Computed values

mBEEF gives Ca2PdPtGa4Sn2 (Amm2) a density of states within about 0.4 eV of the Fermi level of 0.349 states/eV per atom and an energy of mixing from CaPdGa2Sn and CaPtGa2Sn in the I4mm structure of 0.552 meV/atom.

PBEsol predicts that Ga4AlAsP4 (R3m) has an elastic constant C13 of 39.81 GPa, an elastic constant C33 of 166.1 GPa, an elastic constant C44 of 43.51 GPa, a Poisson's ratio (Hill average) of 0.249, a Vickers hardness (empirical estimate) of 7.452 GPa and a longitudinal speed of sound in a polycrystal of 6.038 km/s.

PBEsol predicts that Mn4Pd4Ge (I4/mmm) (lattice parameters set to Ag4Pd4Ge values) has a net magnetic moment of 1.82 μB per atom.

PET-OMat-S (machine-learned potential) gives ordered Hf0.5Zr0.5IrAs (P-4m2) a bulk modulus of 168 GPa.

PBEsol predicts that Ag3NiCu2Sn2 (Amm2) has a density of 9.798 g/cm³, a mean distance to the nearest neighbour of 2.734 Å, a lattice constant a of 4.493 Å, a lattice constant b of 5.648 Å, a lattice constant c of 9.976 Å and a mean distance from the Ni site to its 12 nearest neighbours of 2.816 Å.

N12 predicts that Cu2Si (Immm) has a theoretical band gap of 0.00 eV.

r2SCAN predicts that TaTiZn4 (Pmmm) (lattice parameters set to ZrTiZn4 values) has a density of states within about 0.2 eV of the Fermi level of 0.559 states/eV per atom, a Drude plasma energy (mean over directions) of 3.152 eV and a resistivity times mean free path, ρλ (mean over directions) of 17.62 10⁻¹⁶ Ω m².

GAM predicts that ZrCuIn (F-43m) has a formation energy of 0.20 eV per atom.

r2SCAN predicts that ordered La2GaSi1.5Ge1.5 (C2) has a density of states within about 0.4 eV of the Fermi level of 0.390 states/eV per atom.

optB86b-vdW+U gives ordered Mg0.5Zn0.5S0.5Se0.5 (R3m) a volume of 22.7 Å³ per atom.

HSE06 predicts that ordered In0.5Al0.5BSbP (Pmm2) has a theoretical band gap of 0.00 eV.

r2SCAN gives LaTaN2S (P4mm) (remark: without LO-TO splitting) a highest zone-center phonon frequency of 594 cm⁻¹.